| Formula | Case | Functional | Remark | Core-level Hf 4f7/2 binding energy (from the vacuum level of the adsorbate-free surface, calibrated to one measured line) [eV] |
|---|---|---|---|---|
| hydroxylated monoclinic HfO2(-111) surface (2.3 terminal OH/nm², 2.3 bridging OH/nm²) | surface Hf atom (bonded to 6 O, and to N of the adsorbate; 1.5 Å below the adsorbate-free surface's top heavy atom; one of 2 alike) beside the adsorbed product of the step O-Hf(NEtMe)3* + O → O-Hf(NEtMe)2(NMeCHMe)* + OH (earlier: Hf(NEtMe)4 binds at O-H and loses NEtMe as HNEtMe), θ = 0.76 nm⁻² | HSE06 ΔSCF on r2SCAN+rVV10 geometries | its lab check passed, but had no case like this; its calibration, in a metal, may not carry over; the product may have lower forms; less sure, as electrons probably drifted into a level that the hole pulls down; less sure for a transition metal in a compound | 21.17 |